DFT results

1. alpha-Zn2BaAs2 (101) (space group No. 62): DFT-r2SCAN (remark: may be polar) surface energy 0.7 J/m²
2. Ru2VIn intermetallic (space group No. 123): DFT-r2SCAN volume 15 Å³ per atom
3. Y3GaTe2 (yttrium gallium telluride) (space group No. 12): DFT-r2SCAN volume 29 Å³ per atom
4. Li2ZrTeO6 (space group R3): DFT-r2SCAN depth of the self-trapped electron's level 2.02 eV, electron self-trapping energy 0.63 eV, depth of the level of an electron self-trapped on Zr 0.00 eV
5. Sc4GaTe3 (scandium gallium telluride) (space group No. 13): DFT-r2SCAN volume 25 Å³ per atom
6. body-centered cubic niobium metal: DFT-PBEsol bulk modulus 184 GPa; vs expt.: bulk modulus = 170.3 GPa (bcc)
7. LiMgAsO4 (space group Pnma): DFT-HSE06 computed band gap 5.8 eV
8. Y2AgTe (yttrium silver telluride) (space group No. 166), neutral Ag vacancy (V_Ag), under silver-rich conditions: r2SCAN+rVV10 formation energy 0.9 eV
9. Tl16Hg7TcTe16 (thallium mercury technetium telluride) (space group No. 1): DFT-r2SCAN shear modulus 7 GPa, Young's modulus 17 GPa
10. Ca16AuSi7O32 (space group Cm): DFT-r2SCAN shear modulus 47 GPa, Young's modulus 120 GPa
11. AlZnON (space group No. 29): r2SCAN+U, scaled to measurement energy of Mn²⁺'s emission from r2SCAN+U 2.35 eV
12. Hg4MnGa2Te8 (space group I-4m2): r2SCAN+rVV10 bulk modulus 37 GPa
13. scheelite-type sodium dysprosium double tungstate (space group No. 82): DFT-HSE06 (remark: 4f levels left out) computed least direct gap 5.52 eV, computed band gap with spin-orbit coupling 5.41 eV
14. NiAs-type MnSb (space group P63/mmc), (11-20) surface: DFT-r2SCAN surface energy 0.9 J/m²
15. tetragonal samarium orthovanadate (space group No. 141): DFT-r2SCAN (remark: 4f levels left out) computed band gap 3.4 eV
16. ZrTi2Ga5 (space group I4/mmm): DFT-r2SCAN computed band gap 0.0 eV
17. CdIn2SeS3 (space group Imm2), (013) surface: DFT-r2SCAN surface energy 0.5 J/m²
18. Ta6MnAl6 (space group R-3m), (11-20) surface: DFT-r2SCAN surface energy 2.3 J/m²
19. Sr3Si2As4 (space group C2/c): DFT-HSE06 computed least direct gap 1.56 eV, computed band gap with spin-orbit coupling 1.54 eV, density 4.21 g/cm³, energy above competing phases -50 meV/atom
20. Li2InAlTe4 (lithium indium aluminum telluride) (space group No. 82), (101) facet: r2SCAN+rVV10 surface energy 0.5 J/m²
21. BaAg intermetallic (space group No. 62), (001) facet: DFT-r2SCAN surface energy 0.5 J/m²
22. theta-aluminium oxide: an optimally tuned hybrid (PBE-based) computed excess of the least direct gap over the band gap, by the optimally tuned hybrid 0.31 eV, tuned share of exact exchange at short range 36.8 %, spread of the Wannier function that it's tuned on 0.85 Å²
23. LiRu3Al4 (space group Im-3m): DFT-r2SCAN density 6.54 g/cm³, energy above competing phases -2 meV/atom, cohesive energy 5.02 eV/atom, states at Fermi level 0.26 per eV per atom
24. HgRh2S4 (space group Fd-3m): DFT-HSE06 computed band gap 1.7 eV